Simulation summary

Within HSE06 on r2SCAN geometries, an O atom (bonded to 2 In and 1 Ga at 1.87 to 2.15 Å) in underdense amorphous InGaZnO₄ of density 5.24 g/cm³ (defect-free, melt-quenched sample 8) (remark: such values missed their lab check; a learned potential made the glass) is found to have a ¹⁷O quadrupole coupling C_Q (eQV_zz/h) of 5.98 MHz.